Simulation summary

Crystal  Space group  Case  Theory  Remark  Result
silicon oxidation by aqueous H<sub>2</sub>O<sub>2</sub> in the cluster approximation (Si-Si bond of SiH<sub>2</sub>(OH)-Si(SiH<sub>3</sub>)<sub>3</sub>)  -  3 further explicit waters, etchant at 1 mol/L, multistep oxidation  PBE0-D3(BJ)/SMD//B3LYP-D4  this method missed its lab check  Gibbs energy barrier at 25 °C (largest rise from the reactants or any minimum reached first) 69.3 kJ/mol; log10 of the Eyring rate per bond in s⁻¹ (25 °C, 1 mol/L of etchant) 0.6
O diffusion along the coherent interface of Rh(111) with Ru(0001)  -  matched at 1:1 surface cells, rotated by 0°, Ru strained by -0.6% and -0.6%  PBEsol  the same calculation in r2SCAN missed its lab check; an idealized interface  energy of the substitutional O above the most stable state of O there 0.00 eV; energy of the interstitial O above the most stable state of O there 0.05 eV
gaseous TeOF4  -  name: tetrafluorooxotellurium  PBE0-D3(BJ)//ωB97X-D3(BJ)  this method's mean absolute error is over its lab check's limit  adiabatic electron affinity 3.83 eV
AlHCl<sub>2</sub>/Ni(111)  -  -  rev-vdW-DF2  this method missed its lab check; some starts fell apart, so it may be short-lived  adsorption energy (negative if bound) -1.73 eV; formation energy (against Al(s), HCl(g) and H2(g)) -3.40 eV
C  Fd-3m  under a constant hydrostatic pressure of 4 GPa, in tension along [111], other stresses relaxed, stress and strain counted from the hydrostatic state  r2SCAN  -  distance between the C-C neighbours that the load stretches most (at 0% tensile strain) 1.536 Å; distance between the C-C neighbours that the load stretches most (at 1% tensile strain) 1.551 Å; distance between the C-C neighbours that the load stretches most (at 2.5% tensile strain) 1.575 Å; distance between the C-C neighbours that the load stretches most (at 5% tensile strain) 1.617 Å; distance between the C-C neighbours that the load stretches most (at 7.5% tensile strain) 1.664 Å; distance between the C-C neighbours that the load stretches most (at 10% tensile strain) 1.718 Å
amorphous In-Ga-Zn oxide (In:Ga:Zn = 3:1:2)  -  O atom (bonded to 3 In at 2.08 to 2.10 Å), defect-free, quenched sample 4  LAK on r2SCAN geometries  such values missed their lab check; a learned potential made the glass  quadrupole coupling C_Q of ¹⁷O 4.68 MHz
a-C:H with 36 at.% H (modeled as C<sub>96</sub>H<sub>54</sub>)  -  one H2O molecule, at one cell's lowest site, centred 2.55 Å from the nearest atom of the undisturbed glass, closest contact H to H 2.18 Å, at rest  r2SCAN+rVV10  the glass is a bond-switching model; for the intact gas, which may also react with the glass  Bader charge of the molecule -0.04 e; longest bond length in the molecule 0.972 Å; largest displacement of an atom of the glass 0.09 Å; strain energy of the glass 0.01 eV
TiN(001)/a-HfO<sub>2</sub>/a-SiO<sub>2</sub>/TiN(001) with 1.7 nm⁻² of excess O  -  O atom (bonded to 2 Hf at 1.91 to 1.97 Å with an angle of 135°; 4.7 Å into the amorphous HfO2 from the electrode's outer plane) in a stack  PBEsol ΔSCF on r2SCAN geometries  atoms' shifts narrowly missed their lab check; one small model of the interface; the oxide's binding energies are probably too high  core-level O 1s binding energy (from the Fermi level, calibrated to one measured line) 530.89 eV